Calculated properties

With RPBE//rev-vdW-DF2, we obtain for CNH<sub>2</sub>(a) → CNH(a) + H(a) on the Ru(10-11) facet (remark: not checked against measurements) a ΔE<sub>rxn</sub> (species adsorbed separately) of -0.07 eV.
With rev-vdW-DF2//r²SCAN+rVV10, we obtain for the reaction [C4H9O3P]H* + Hf(NMe2)4 → [C4H9O3P]Hf(NMe2)3* + HNMe2 (Hf(NMe2)4 = tetrakis(dimethylamido)hafnium) at a full inhibitor layer of butylphosphonic acid (bound by BuPO3H2 + OH* → PC4H10O3* + H2O; 0.7 per nm²) on methylated amorphous SiO<sub>2</sub> as a model for SiOCH, with 2.8 Si–CH<sub>3</sub> nm⁻² and 1.4 OH nm⁻² (simulation cell cross-section 1.45 nm²) (remark: not checked against measurements; one patch of a glass that a learned potential made; the slab may have a lower form) a ΔE<sub>rxn</sub> (separated reactants → adsorbed products) of -2.36 eV and a net reaction energy with reactants and products at infinite separation of -1.61 eV.
With r²SCAN+rVV10//rev-vdW-DF2, we obtain for the surface step TiBr₄* + AlCl₂* → AlBrCl₂* + TiBr₃* on the aluminum-terminated (110) face of Al₃Ti (remark: this method puts whole depositions too far uphill; may include the slab's own magnetism; the program warned about an electronic state) a ΔE<sub>rxn</sub> (species adsorbed separately) of -0.03 eV.
With rev-vdW-DF2, we obtain for CH<sub>2</sub>CO(a) → CHCO(a) + H(a) on the Mo(110) facet (remark: not checked against measurements) a ΔE<sub>rxn</sub> (species adsorbed separately) of -0.57 eV.
Calculations on the reaction MeSH → CH3S* + H* (by C-H scission; MeSH = methanethiol) on clean W(110) surface (simulation cell cross-section 1.13 nm²) with r²SCAN+rVV10 (remark: not checked against measurements) yield a ΔE<sub>rxn</sub> (separated reactants → adsorbed products) of -2.35 eV.
Calculations on the etch step F2(g) → F (on a further Si and a further Si) + F (on the site's own Si), with the surface's Si-Si parted (the first reaction of F2 near the Si-Ge dimer bond of (*Ge)2(*GeH)SiH; Ge in place of three of the site's Si neighbours) on Si(100)-(2×1):H with one H on each dimer atom (1.18 nm^2 surface supercell) with HSE06-D3(BJ)//r²SCAN+rVV10 (remark: not checked against measurements) yield a reaction energy relative to the separated reactants of -5.87 eV.
Calculations on the step in which adsorbed NH<sub>2</sub> and adsorbed O react to give adsorbed NH and adsorbed OH on Rh(211) with optB88-vdW//rev-vdW-DF2 (remark: not checked against measurements) yield a ΔE<sub>rxn</sub> (species adsorbed separately) of 0.11 eV.
With RPBE//rev-vdW-DF2, we obtain for the reaction CH2C(O)CHC(C)O* → CH2C(O)CHCO* + C* on Co(0001) (remark: not checked against measurements) a ΔE<sub>rxn</sub> (species adsorbed separately) of 0.27 eV.
Calculations on the decomposition of chemisorbed or physisorbed TiNCl<sub>2</sub> to surface-bound TiNCl and Cl on N/Ti-terminated TiN(100) with RPBE//rev-vdW-DF2 (remark: this method puts whole depositions too far uphill) yield a ΔE<sub>rxn</sub> (species adsorbed separately) of 1.03 eV.
Calculations on the reaction CHNH* → HCN* + H* on Ir(111) with r²SCAN+rVV10//rev-vdW-DF2 (remark: not checked against measurements) yield a ΔE<sub>rxn</sub> (species adsorbed separately) of 0.40 eV.
Calculations on MoOBr* dissociation to MoO* + Br* over the hexagonal MoSi<sub>2</sub>(10-11) surface with Si termination with RPBE//rev-vdW-DF2 (remark: this method puts whole depositions too far uphill; the surface itself rearranges) yield a ΔE<sub>rxn</sub> (species adsorbed separately) of 0.36 eV.
With rev-vdW-DF2, we obtain for the decomposition of adsorbed MoO(OH)N to adsorbed MoON and OH over the Mo/N-terminated (001) surface of β-Mo<sub>2</sub>N (remark: this method puts whole depositions too far uphill) a ΔE<sub>rxn</sub> (species adsorbed separately) of 0.70 eV.
With r²SCAN+rVV10//rev-vdW-DF2, we obtain for the reaction HCN* → CH* + N* on Si-terminated C54-TiSi2(111) (remark: not checked against measurements) a ΔE<sub>rxn</sub> (species adsorbed separately) of -0.93 eV.
With HSE06-D3(BJ)//r²SCAN+rVV10, we obtain for the reaction [C5H7O2]* + Hf(NO3)4 → NO3* + [C5H7O2]Hf(NO3)3 at a full inhibitor layer of acetylacetone (enol) (bound by Hacac + NH2* → C5H7O2* + NH3; 3.4 per nm²), less one molecule per cell, on amorphous Si3N4 with 4.3 NH2 and 4.3 NH per nm² (1.16 nm² cell) (remark: not checked against measurements; its edge-sharing tetrahedra may be unusually reactive; one patch of a glass that a learned potential made; the slab has a lower form) a ΔE<sub>rxn</sub> (separated reactants → adsorbed products) of -1.30 eV.
With optB88-vdW//rev-vdW-DF2, we obtain for the reaction CH3N(C)CH2CNCH* → CH3N(C)CH2CNC* + H* on Ni(111) (remark: not checked against measurements) a ΔE<sub>rxn</sub> (species adsorbed separately) of -0.18 eV.
Calculations on CH<sub>3</sub>NC(a) → CH<sub>2</sub>NC(a) + H(a) on the Cu(111) facet with r²SCAN+rVV10//rev-vdW-DF2 (remark: not checked against measurements) yield a ΔE<sub>rxn</sub> (species adsorbed separately) of 0.75 eV.